Calculated properties

1. reaction RhCp(CO)2* → RhCp(CO)* + CO* on Rh(111) precovered with 5.1 H per nm², supercell area of 1.57 nm²: rev-vdW-DF2 breaking Rh-C bond distance at the TS 2.54 Å, abs(ν_imag) at the TS, rigid slab 106 cm⁻¹, net adsorbate charge at the transition state from Bader analysis -0.01 e, zero-point energy correction to the forward activation energy -0.01 eV